Computed values

formula  space group  case  theory  lowest plasmon energy for the most conductive or the average polarisation [eV]
SrPtIn2  Cmcm  -  r²SCAN, for the best-conducting or the mean polarisation  11.67
Ra₅Ba  Cmmm  wavelength: 633, thickness: 10  r²SCAN, for the best-conducting or the mean polarisation  6.22
Sc₄Se₄S  P1̄  -  r²SCAN, for the best-conducting or the mean polarisation  1.52
Zr₂Si₂AsTe  P4mm  -  r²SCAN+rVV10, for the best-conducting or the mean polarisation  18.67